Simulation summary

surface reaction CH2C(ads) + O(ads) → CHC(ads) + OH(ads) on Rh(100) by optB88-vdW//rev-vdW-DF2 (remark: the same calculation in rev-vdW-DF2 missed its lab check) => barrier height from the separately adsorbed reactants 0.96 eV
reaction MoOCl4* + Al* → MoOCl3* + AlCl* on Mo(321) precovered with 5.4 Al per nm², slab cell with a surface area of 1.11 nm² by r2SCAN+rVV10//rev-vdW-DF2 (remark: the same calculation in rev-vdW-DF2 missed its lab check on clean surfaces' barriers; an adsorbed state may be short-lived; it may split as it lands; only an estimate, as no saddle converged) => barrier height from the separately adsorbed reactants 0.43 eV
reaction TiCpCl3* + SiH3* → TiCpCl2* + SiH3Cl* on Si/Ti-terminated C54-TiSi2(131) (axes a < b < c) by optB88-vdW//rev-vdW-DF2 (remark: the same calculation in rev-vdW-DF2 missed its lab check; a much lower path may exist) => barrier height from the separately adsorbed reactants 1.86 eV
Hf(NH2)F3* + H* -> Hf(NH2)F2* + HF* on Hf/N-terminated HfN (100) by RPBE//rev-vdW-DF2 (remark: a lower path, on which other bonds change too, may exist; freeing the products takes more than this barrier; a much lower path may exist; the saddle is mainly another motion than the bond's breaking; a reactant or product has no intact minimum) => barrier height from the separately adsorbed reactants 2.88 eV
the reaction Ru(cymene)(tmm)* + O* → Ru(CH2C(CH)CH2)(cymene)* + OH* on Ru(0001) precovered with 5.0 O per nm², 1.59 nm² cell, cymene: p-cymene, tmm: trimethylenemethane by optB88-vdW//rev-vdW-DF2 (remark: the same calculation in rev-vdW-DF2 missed its lab check on clean surfaces' barriers) => barrier height from the separately adsorbed reactants 0.96 eV
reaction Zr(CH3CH(CH2)CH3)Cp2Cl* + H* → ZrCp2Cl* + CH3CH(CH3)CH3* on Al-terminated D023-ZrAl3(110) by r2SCAN+rVV10//rev-vdW-DF2 (remark: the same calculation in rev-vdW-DF2 missed its lab check; the saddle is only one stage's, and another may be higher; DFT didn't follow the whole path) => barrier height from the separately adsorbed reactants 1.39 eV
reaction Ir(hfac)(CO)2* + O* → Ir(hfac)(CO)* + CO2* on Ir(111) precovered with 5.0 O per nm², 1.61 nm² cell, hfac: hexafluoroacetylacetonate by optB88-vdW//rev-vdW-DF2 (remark: the same calculation in rev-vdW-DF2 missed its lab check on clean surfaces' barriers; the barrier may be far too high, as the path may not begin at the reactant's lowest pose; the barrier may be too low, as DFT didn't follow the whole path; DFT didn't follow the whole path) => barrier height from the separately adsorbed reactants 2.15 eV
the reaction Al(C2H5)2* + RuCl4* → Al(C2H5)2Cl* + RuCl3* on Al/Ru-terminated RuAl(110) by RPBE//rev-vdW-DF2 => barrier height from the separately adsorbed reactants 0.87 eV
surface reaction NiHCl(ads) + H(ads) → NiCl(ads) + H2(ads) on Ni(111) by optB88-vdW//rev-vdW-DF2 (remark: the same calculation in rev-vdW-DF2 missed its lab check) => barrier height from the separately adsorbed reactants 1.08 eV
reaction CuI* + H* → Cu* + HI* on Al/Cu-terminated θ-CuAl2(101) by rev-vdW-DF2 (remark: this method missed its lab check; only an estimate, as no saddle converged) => barrier height from the separately adsorbed reactants 1.67 eV
reaction Al(CH3CH(CH2)CH3)3* + Ni(tmeda)Cl2* → Al(CH3CH(CH2)CH3)3Cl* + Ni(tmeda)Cl* on Al-terminated Ni2Al3(10-11), tmeda: tetramethylethylenediamine by RPBE//rev-vdW-DF2 (remark: the barrier may be far too high, as the path may not begin at the reactant's lowest pose; only an estimate, as no saddle converged) => barrier height from the separately adsorbed reactants 0.45 eV
surface reaction BH3(ads) + Br(ads) → BH2(ads) + HBr(ads) on W(110) by RPBE//rev-vdW-DF2 (remark: a lower path, on which other bonds change too, may exist) => barrier height from the separately adsorbed reactants 2.55 eV